Crystal; Symmetry; System; Functional; Result
La2Zn2AsSbO2; No. 99; substitutional Cd on the Zn site (CdZn), 1 in 8; r2SCAN meta-GGA; "length of lattice vector a 4.176 angstrom; lattice constant c 9.389 angstrom; average distance from the impurity site to the 8 nearest atoms 2.863 angstrom; change in cell volume per atom 1.123 %"
Nb-Ru compound Nb3Ru; No. 225; -; r2SCAN meta-GGA; length of lattice vector a 6.431 angstrom
Na2AgCl3 (sodium silver chloride); No. 71; -; HSE06 hybrid DFT; "length of lattice vector a 4.000 angstrom; b-axis lattice constant 5.626 angstrom; lattice constant c 11.91 angstrom; volumetric mass density 3.225 g cm⁻³; mean nearest-neighbor separation 2.808 angstrom; min. internuclear distance 2.807 angstrom"
In2Ga3Al2P7 (indium gallium aluminum phosphide); No. 160; substitutional Tl on the In site (TlIn) (site 1 of 2), 25% Tl; HSE06 hybrid DFT; "length of lattice vector a 3.958 angstrom; lattice constant c 68.04 angstrom; average distance from the impurity site to the 4 nearest atoms 2.531 angstrom; change in cell volume per atom 0.395 %"